{"formula": "ZnTe (F-43m) with In on 1.56% of the Zn sites (2.8×10²⁰ cm⁻³)", "case": "periodic array of neutral dopants, at the undoped r2SCAN+rVV10 lattice, no spin-orbit coupling", "xc": "LAK on r2SCAN geometries", "remark": "not checked against measurements", "mean energy of the minority-spin In s level in the conduction band (above the valence band edge) [eV]": 2.42, "bottom of the minority-spin In s level in the conduction band (above the valence band edge) [eV]": 2.31, "top of the minority-spin In s level in the conduction band (above the valence band edge) [eV]": 2.48, "filling of the minority-spin In s level in the conduction band [%]": 0.0, "share on In of the minority-spin In s level in the conduction band [%]": 33}